r2SCAN+rVV10 run on amorphous InGaZnO4 with an areal OH density of 6.9 groups/nm², reaction O-H* + O-SiMe2(NMe2)* → (O)2SiMe2* + HNMe2 (later ligand exchange; following O-H* + SiMe2(NMe2)2 → O-SiMe2(NMe2)* + HNMe2; the grafted Si is bonded to one O of the surface), cell cross-section 1.16 nm² parallel to the surface (remark: this method missed its lab check on barriers; a higher saddle may lie on the way; may be largely strain; one patch of a glass that a learned potential made; other bonds change too; the saddle covers only part of the step) finished: E_a,rev (from adsorbed products) = 0.34 eV, overall energy barrier including desorption (largest rise from any state to a later one) = 1.19 eV
HSE06 on r2SCAN geometries run on amorphous In-Ga-O with In:Ga = 3:1, O atom (bonded to 2 In and 1 Ga at 1.86 to 2.14 Å), no defects, quench #3 (remark: such values missed their lab check; a learned potential made the glass) finished: nuclear quadrupole coupling constant C_Q of ¹⁷O = 5.67 MHz
rev-vdW-DF2 run on adsorbed SiI2CH3 on the Si-terminated (011) facet of PtSi (axes chosen so that b < a < c) finished: sum of net atomic Bader charges over the adsorbate = 0.00 e, work function change upon adsorption at one adsorbate per 1.58 nm² = -0.20 eV, highest-frequency harmonic mode of the adsorbate = 3035 1/cm
r2SCAN+SOC + Boltzmann transport with a constant mean free path run on Pb3NiLu5 in P6_3/mcm, #193, r2SCAN-relaxed structure (remark: the same calculation in r2SCAN missed its lab check) finished: apparent carrier density 1/(e·abs(⟨R_H⟩)) at 295 K = 0.913 ×10²² cm⁻³, Hall mobility per nm of mean free path at 295 K = 2.56 cm²/Vs
rev-vdW-DF2 run on HCl on Mo(110) (remark: this method missed its lab check; some starts fell apart, so it may be short-lived) finished: binding energy to the surface (negative if bound) = -0.36 eV
r2SCAN ΔSCF run on amorphous In-Ga-Zn-O (In:Ga:Zn = 2:1:3), metal atom (of those within 4 Å) whose 1s level changes most at interstitial H (charge +1) (remark: not checked against measurements; a learned potential made the glass) finished: 1σ spread of the In 3d core-level binding-energy shift over 4 sites where that atom is In = 0.46 eV
B3LYP-D4/C-PCM run on the aqueous cleavage of the Ge-Sn bond of Ge(OH)3-SnH3 (a cluster model of GeSn) by HF, 3 further explicit waters, etchant at 1 mol/L, associative path (remark: this method missed its lab check) finished: Gibbs free energy increase at 25 °C between the two points that define the ωB97M-V barrier = 143.4 kJ mol⁻¹
transition-state theory on HSE06-D3(BJ)//r2SCAN+rVV10 run on a-HfO2 slab with 6.7 surface OH per nm², (cyclopentadienyl)tris(dimethylamido)hafnium adsorbed on a full inhibitor layer of trichloro(propyl)silane (bound by Si(nPr)Cl3 + H* → SiC3H7Cl2* + HCl; 2.5 per nm²), 10 Pa gas pressure, 1.19 nm² cell (remark: not checked against measurements; one patch of a glass that a learned potential made; with estimated vibrations) finished: log10 of the equilibrium fractional coverage of the molecular (non-dissociated) precursor state at 250 °C, ignoring its reactions = -7.5
HSE06 run on Si vacancy near the SiO2/Si(001) interface (model 3), Δz = 2.0 Å into Si from interface 2, site with coordination 4 (all Si) (remark: one site in one model; one charge is only metastable; the defect moves or rebonds away from this site; includes a wider rearrangement of the stack; not converged with the cell's size; this method missed its lab check) finished: E_t − E_v (0/-1), a-SiO2 = 5.66 eV, thermodynamic transition level (0/-1), energy below the conduction band minimum of amorphous SiO2 = 1.81 eV, (0/-2) charge transition level above the Si VBM = 1.48 eV, E_c − E(0/-2), Si = -0.35 eV, E_t − E_v (0/-2), a-SiO2 = 5.63 eV, thermodynamic transition level (0/-2), energy below the conduction band minimum of amorphous SiO2 = 1.84 eV
LDA run on B3-type Al0.67Sc0.33N with Ga at 33.3% cation-site occupancy, cell and ions relaxed to zero stress, single Sc16Al16Ga16N48 SQS cell (remark: not checked against measurements) finished: energy difference from the wurtzite phase, E − E_wurtzite = 74.3 meV per formula unit
LAK + Boltzmann transport with a constant mean free path run on hexagonal NiSb, r2SCAN-relaxed structure (remark: the same calculation in r2SCAN missed its lab check; the mean Hall coefficient's sign depends on the scattering that is assumed) finished: ordinary R_H at 295 K (H ∥ a, low-field limit, negative if electron-like) = 0.930 ×10⁻¹⁰ m³/C, ordinary Hall coefficient R_0 in the low-field limit (T = 295 K, H ∥ c, negative for electrons) = -0.820 ×10⁻¹⁰ m³/C, orientationally averaged weak-field ordinary Hall coefficient at 295 K = 0.346 ×10⁻¹⁰ m³/C
harmonic transition-state theory on RPBE//rev-vdW-DF2 run on reaction Mo(N(CH3)2)4(NH2)* → Mo(N(CH3)2)3(NH2)* + N(CH3)2* on Mo/N-terminated β-Mo2N(001) finished: log10 of the forward rate coefficient in s⁻¹ at 200 °C = 12.5, log10 of the forward rate coefficient in s⁻¹ at 300 °C = 12.5, log10 of the forward rate coefficient in s⁻¹ at 400 °C = 12.5, log10 of the reverse rate constant in s⁻¹ at 300 °C, per site at unit coverages = 0.5
transition-state theory on optB88-vdW//r2SCAN+rVV10 run on OH-terminated wz-CoO(0001), 5.7 bridge-bonded OH per nm², a model for cobalt's native oxide, reaction MoO2Cl2 → MoO2Cl* + Cl* at a full inhibitor layer of acetic acid (bound by AcOH + OH* → C2H3O2* + H2O; 5.7 per nm²), 10 Pa gas pressure, 1.40 nm² cell (remark: not checked against measurements; from a constrained structure, not a true saddle; its electronic state is in doubt; this method nearly closes the oxide's gap; with estimated vibrations) finished: log10 of the rate constant from the adsorbed state in s⁻¹ at 400 °C = 1.4
r2SCAN run on monoclinic Ga2O3, pair made of a silicon-on-gallium substitution and hydrogen in an interstitial position, charge state 0, at the Ga site coordinated by 4 O at 1.84–1.87 Å (remark: such values missed their lab check, which had only other elements) finished: ΔE_B(Ga 2p) w.r.t. perfect bulk (initial-state approx., 1 atom, 4.2 Å from defect center) = 0.18 eV
r2SCAN run on hydrogen-occupied oxygen vacancy (one H) in a-In-Ga-Zn-O, metal atomic ratio In:Ga:Zn = 2:1:2, total charge +1, r(H–Ga) = 1.60 Å, r(H–In) = 2.16 Å, r(H···O) = 2.75 Å to the nearest O (remark: a learned potential made the glass; this method's wavenumbers just missed their lab check) finished: highest harmonic wavenumber of H = 1703 1/cm, Bader charge of the hydrogen atom = -0.44 e
r2SCAN + Landauer transport run on interstitial F at the Σ3 (112)[1-10] symmetric tilt grain boundary in CsCl-type RuAl, 2.29 at/nm² of solute (remark: this method missed its lab check on pure metals' clean boundaries; may not be converged) finished: impurity-induced excess boundary resistance (resistance × area) = 0.304 fΩ m², specific resistance = 0.959 fΩ m², mean electron reflectivity = 56.7 %, G/A (Landauer) = 0.5916 ×10¹⁵ S/m²
B3LYP-D4/C-PCM run on the aqueous cleavage of the Si-N bond of Si(OSiH3)2(OH)-NHSiH3 (a cluster model of silicon oxynitride) by F⁻, 3 further explicit waters, etchant at 1 mol/L, associative path (remark: this method missed its lab check; ωB97M-V's Si-N barriers are far below those from measured etch rates) finished: Gibbs free energy increase at 25 °C between the two points that define the ωB97M-V barrier = 80.9 kJ mol⁻¹
r2SCAN run on antipolar orthorhombic (Pbca) Hf0.5Zr0.5O2 with La on 6.25% of the cation sites and compensating vacancies on 1.56% of the O sites, clamped to the polar phase's (001) plane at -2% biaxial strain, in its own lowest orientation, one quasi-random Hf15Zr15La2O63 cell (remark: not checked against measurements) finished: energy referenced to the polar Pca21 film = -33.1 meV per formula unit
HSE06 run on polar orthorhombic (Pca21) ZrO2 with Ga on 6.25% of the cation sites and Nb on 6.25% of the cation sites, cell and ions relaxed to zero stress, single Zr28Ga2Nb2O64 SQS cell (remark: not checked against measurements) finished: average ion-clamped dielectric constant ε_∞ = 4.71
r2SCAN run on alpha-Al2O3, pair made of hydrogen in an interstitial position and hydrogen in an interstitial position, charge +2, C1 symmetry, local vibrational mode: the 3rd highest of 6, a bend or wag of H across its bond to O finished: deuterium isotope shift of the vibrational frequency in the harmonic approximation (both defect H atoms replaced by D) = -336.3 1/cm, harmonic H/D frequency ratio with both H atoms of the defect replaced by D = 1.358, change in harmonic vibrational frequency on ¹⁸O labelling of one ¹⁶O lying 0.99 Å from the H of the defect = -2.1 1/cm
harmonic transition-state theory on optB88-vdW//rev-vdW-DF2 run on decomposition of adsorbed Si3H8 to adsorbed SiH3SiH2 and adsorbed SiH3 on Co/Si-terminated CoSi(100) (remark: the same calculation in rev-vdW-DF2 missed its lab check on barriers; it probably has a faster way to split) finished: log10 of the reverse rate constant in s⁻¹ at 300 °C, per site at unit coverages = 8.3, log10 of the reactive sticking coefficient at 300 °C = 0.0
HSE06 on r2SCAN geometries run on amorphous In-Ga-Zn-O (In:Ga:Zn = 5:1:3), O atom (bonded to 3 In and 1 Ga; 3.70 Å from the defect) at interstitial H (charge -1; as H on metal; nearest metals In at 1.9 Å, In at 1.9 Å, In at 2.5 Å, In at 2.8 Å and Zn at 3.3 Å) (remark: such values missed their lab check; a learned potential made the glass; usually not the lowest form at this charge) finished: nuclear quadrupole coupling constant C_Q of ¹⁷O = 2.84 MHz
transition-state theory on r2SCAN+rVV10 run on a-SiO2 surface terminated by 4.1 Si-CH3 nm⁻², reaction aniline → NHPh* + H* (by N-H scission, opening one of the surface's Si-O bonds), 10 Pa gas pressure, 1.45 nm² cell (remark: this method missed its lab check on sticking probabilities; may include the release of crowding strain; one patch of a glass that a learned potential made; the product can fall back, so it assumes a further step that takes 1 s; the saddle covers only part of the step; the slab may have a lower form) finished: log10 of the net rate per site in s⁻¹ at 150 °C, for this reaction in the absence of competing ones = -9.1, log10 of the net rate per site in s⁻¹ at 250 °C, for this reaction in the absence of competing ones = -10.0, log10 of the net rate per site in s⁻¹ at 350 °C, for this reaction in the absence of competing ones = -10.6, log10 of the net rate per site in s⁻¹ at 450 °C, for this reaction in the absence of competing ones = -11.0
RPBE + Boltzmann transport run on Ni3SrGe2 in P6_3/mmc, #194 (remark: the same calculation in r2SCAN missed its lab check) finished: electron mean free path λ along a at 295 K, from the ρλ product and the phonon-limited resistivity = 9.23 nm, EMFP at 295 K, ∥ c (ρλ product / phonon-limited resistivity) = 5.03 nm, electron mean free path along [100], weighted by contribution to the current, at 295 K = 9.65 nm, c-axis electron mean free path at 295 K (current-weighted average) = 7.06 nm
B3LYP-D4/C-PCM run on transition state in the aqueous cleavage of the Mo-O bond of MoO2(OH)-OMoO2OH (a cluster model of MoO3) by acid hydrolysis with H3O⁺, 3 further explicit waters, etchant at 1 mol/L, hydrolysis; at this point: Mo-O breaks finished: interatomic distance r(Mo-O) for the bond to the departing group = 3.052 Å, magnitude of the unstable-mode frequency = 52 1/cm
ωB97M-V//ωB97X-D3(BJ) run on gas-phase dissociation SeMe(vinyl)⁻ (in loosely held pieces) → Se(vinyl) + CH3⁻ (remark: not checked against measurements; the ion is at best metastable) finished: reaction energy for dissociation at 0 K = 2.08 eV
HSE06 on r2SCAN geometries run on amorphous In-Zn-O with In:Zn = 1:3, In atom (neighbours O at 2.03, 2.11, 2.15, 2.20 and 2.31 Å; H at 2.35 Å; nearest metal Zn at 2.85 Å; 2.35 Å from the defect) at interstitial H (charge 0; as H on metal; nearest metals Zn at 1.8 Å, Zn at 2.0 Å, In at 2.3 Å, In at 3.0 Å and Zn at 3.1 Å) (remark: a learned potential made the glass; the structure isn't a minimum in HSE06; this method's Ga and In couplings were 30 to 70% too small in two measured radicals; the isotropic part lacks core polarization; this form is never the stable one in HSE06) finished: isotropic hyperfine constant A_iso of ¹¹⁵In = -104 MHz, A_min(¹¹⁵In) (hyperfine principal value of smallest magnitude) = -96.0 MHz, intermediate-magnitude principal value of the ¹¹⁵In hyperfine tensor = -105 MHz, largest-magnitude principal value of the ¹¹⁵In hyperfine tensor = -111 MHz
r2SCAN run on GaAs (F-43m) with Si on 3.7% of the As sites (8.1×10²⁰ cm⁻³), periodic array of neutral dopants, at the undoped r2SCAN lattice, no spin-orbit coupling (remark: the same calculation in HSE06 missed its lab check) finished: blue shift of the absorption edge = 0.433 eV, optical (conductivity) effective mass of holes = 0.412 m_0, intraband plasma frequency = 1.65 eV
optB88-vdW//r2SCAN+rVV10 run on hydroxylated monoclinic ZrO2(-111) facet bearing 4.5 bridging OH groups per square nanometer, reaction [C5H13O2Si]* + Hf(NMe2)4 → NMe2* + [C5H13O2Si]Hf(NMe2)3* (Hf(NMe2)4 = tetrakis(dimethylamido)hafnium) at a full inhibitor layer of trimethoxy(propyl)silane (bound by Si(nPr)(OMe)3 + H* → SiC5H13O2* + CH4O; 2.3 per nm²), cell footprint 1.33 nm² (remark: not checked against measurements; from a constrained structure, not a true saddle) finished: transition-state level, with the zero of energy at the separated reactants = 3.17 eV, barrier height measured from the adsorbed state = 3.97 eV
r2SCAN run on amorphous In-Ga-Zn-O (In:Ga:Zn = 1:3:2), In atom (bonded to 4 O; to 5 O without the defect; 3.36 Å from the defect) at an O vacancy (charge +2; the missing O was bonded to 1 In, 1 Ga and 1 Zn; nearest metals In at 2.4 Å, Zn at 2.4 Å, Ga at 3.2 Å, Ga at 3.3 Å and In at 3.4 Å) (remark: such values missed their lab check, which had only other elements; a learned potential made the glass; includes a lasting rearrangement of the glass) finished: C_Q(¹¹⁵In) = -264 MHz, asymmetry parameter of the nuclear quadrupole interaction = 0.75
LDA run on Mg-Mo co-doped wurtzite GaN with 12.5% Mg and 4.17% Mo on the cation sites, cell and ions relaxed to zero stress, single Ga40Mg6Mo2N48 SQS cell (remark: not checked against measurements) finished: electromechanical coupling factor kt² = 2.9 %
RPBE//rev-vdW-DF2 run on dissociation of adsorbed CH3OH into adsorbed CH3O and H on the Ni/Si-terminated NiSi(111) surface (remark: not checked against measurements) finished: ΔE of reaction with adsorbates at infinite separation = -1.34 eV